DFT results

formula & space group & method & remark & enthalpy of mixing ΔH_mix from the Cmme end members CsMgAuS2 and CsMgAuSe2 [meV atom⁻¹] \\
\hline
Cs2Mg2Au2Se3S & Cm & PBE0 & doubtful: it includes the strain energy of another functional's geometry & 1.255 \\